LAK on r2SCAN geometries predicts that a Zn atom (neighbours O at 1.84, 1.90 and 1.97 Å; nearest metal Ga at 3.14 Å; 2.07 Å from the defect) at an O vacancy (charge +1; the missing O was bonded to 2 Ga and 1 Zn; nearest metals Ga at 1.8 Å, Zn at 2.1 Å, Ga at 2.7 Å, Zn at 3.1 Å and Zn at 3.6 Å) in InGaZnO4 in a low-density amorphous state at 5.24 g/cm³ (remark: a learned potential made the glass; this form is never the stable one in HSE06) has a net s spin on the atom (in its PAW sphere) of 0.000 electrons, a net p spin on the atom (in its PAW sphere) of 0.010 electrons and a net d spin on the atom (in its PAW sphere) of 0.015 electrons.